{"compound": "gas-phase dissociative electron attachment e⁻ + i-C3F7OCH3 → i-C3F7 + OCH3⁻", "system": "parent molecule: heptafluoroisopropyl methyl ether", "method": "PBE0-D3(BJ)//ωB97X-D3(BJ)", "remark": "not checked against measurements", "0 K thermochemical threshold energy [eV]": 2.25}
{"compound": "gas-phase dissociative electron attachment e⁻ + AlMe(OH) → Al(OH) + CH3⁻", "method": "PBE0-D3(BJ)//ωB97X-D3(BJ)", "remark": "not checked against measurements", "0 K thermochemical threshold energy [eV]": 1.59}
{"compound": "gas-phase ion-pair formation e⁻ + SiMe3(NEtMe) → SiMe3⁻ + NEtMe⁺ (rearranged) + e⁻", "method": "r²SCAN-D4//ωB97X-D3(BJ)", "remark": "not checked against measurements", "0 K thermochemical threshold energy [eV]": 8.34}
{"compound": "the gas-phase ion-pair formation e⁻ + CoO(OH)2 → Co(OH)2⁺ + O⁻ + e⁻", "method": "ωB97M-V//ωB97X-D3(BJ)", "remark": "not checked against measurements; unsure, as CCSD(T) disagrees", "0 K thermochemical threshold energy [eV]": 9.95}
{"compound": "the gas-phase dissociative electron attachment e⁻ + [LiCl]2 → LiCl⁻ + LiCl", "method": "B2GP-PLYP-D3(BJ)//ωB97X-D3(BJ)", "remark": "not checked against measurements", "0 K thermochemical threshold energy [eV]": 1.63}
{"compound": "gas-phase ion-pair formation e⁻ + SnMe2(NMe2) → SnMe2⁺ + NMe2⁻ + e⁻", "method": "B2GP-PLYP-D3(BJ)//ωB97X-D3(BJ)", "remark": "not checked against measurements", "0 K thermochemical threshold energy [eV]": 8.78}
{"compound": "gas-phase EI fragmentation pathway SbO₂F + e⁻ → SbO₂ + F⁺ + 2e⁻", "method": "ωB97M-V//ωB97X-D3(BJ)", "remark": "not checked against measurements", "0 K thermochemical threshold energy [eV]": 20.99}
{"compound": "gas-phase ion-pair formation e⁻ + GaH(OMe)2 → GaH(OMe)⁺ + OCH3⁻ + e⁻", "method": "CCSD(T)//ωB97X-D3(BJ)", "remark": "not checked against measurements", "0 K thermochemical threshold energy [eV]": 9.53}
{"compound": "loss of Br⁻ from AlBr₂I on gas-phase electron attachment to leave neutral AlBrI", "method": "PBE0-D3(BJ)//ωB97X-D3(BJ)", "remark": "not checked against measurements", "0 K thermochemical threshold energy [eV]": 0.79}
{"compound": "appearance of Te⁺ from gas-phase TeBr under electron impact (co-products: Br + 2 e⁻)", "method": "CCSD(T)//ωB97X-D3(BJ)", "remark": "not checked against measurements", "0 K thermochemical threshold energy [eV]": 10.98}
{"compound": "gas-phase ion-pair formation e⁻ + BMe(NH2)2 → B(NH2)2⁺ + CH3⁻ + e⁻", "method": "B2GP-PLYP-D3(BJ)//ωB97X-D3(BJ)", "remark": "not checked against measurements", "0 K thermochemical threshold energy [eV]": 10.21}
{"compound": "the gas-phase ion-pair formation e⁻ + TaCl(OH) → Ta(OH)⁺ + Cl⁻ + e⁻", "method": "PBE0-D3(BJ)//ωB97X-D3(BJ)", "remark": "not checked against measurements; a ground state's spin is unsure", "0 K thermochemical threshold energy [eV]": 8.47}
{"compound": "the gas-phase dissociative ionization e⁻ + NbO2F → NbOF⁺ + O + 2 e⁻", "method": "ωB97M-V//ωB97X-D3(BJ)", "remark": "not checked against measurements", "0 K thermochemical threshold energy [eV]": 14.60}
{"compound": "gas-phase dissociative electron attachment e⁻ + TiH(NHMe)3 → TiH(NHMe)2 + NHMe⁻", "method": "ωB97M-V//ωB97X-D3(BJ)", "remark": "not checked against measurements", "0 K thermochemical threshold energy [eV]": 3.11}
{"compound": "gas-phase ion-pair formation e⁻ + AlMe(iBu) → Al(iBu)⁺ + CH3⁻ + e⁻", "method": "r²SCAN-D4//ωB97X-D3(BJ)", "remark": "not checked against measurements", "0 K thermochemical threshold energy [eV]": 9.16}
{"compound": "the gas-phase dissociative electron attachment e⁻ + GaBr3(NCMe) → GaBr2(NCMe)⁻ (as loosely held pieces) + Br", "system": "NCMe: acetonitrile", "method": "B2GP-PLYP-D3(BJ)//ωB97X-D3(BJ)", "remark": "not checked against measurements", "0 K thermochemical threshold energy [eV]": 0.78}